{"formula": "thermal ALD of Ru on Ru(10-15) from Ru(acac)2(CO)2, then Al(CH3)3", "case": "doses: 10 Pa for 2 s then 100 Pa for 10 s, with 5 s purges, acac: acetylacetonate", "xc": "a mean-field microkinetic model on rev-vdW-DF2 (worse than guessing on published processes)", "remark": "this model missed its lab check; every site acts as a step edge in the model; the precursor already loosens a ligand as it lands; the model has no sink for the precursor's carbon, so any that stays limits growth; no growth of Ru, with solid C favoured; that may be false, as this functional puts deposition too far uphill", "net Ru deposition per ALD cycle at 100 °C [atoms/nm²]": 0.00, "net Ru deposition per ALD cycle at 200 °C [atoms/nm²]": 0.00, "net Ru deposition per ALD cycle at 300 °C [atoms/nm²]": 0.00, "net Ru deposition per ALD cycle at 400 °C [atoms/nm²]": 0.00}